DFT results

Task: estimate the RPBE result for the interstitially F-doped (011) twin boundary in MnP-type NiSi (with 1.51 solute atoms per square nanometre) (remark: not checked against measurements).
Answer: segregation energy from the same sort of site in bulk NiSi (negative if bound) (most stable site) -0.47 eV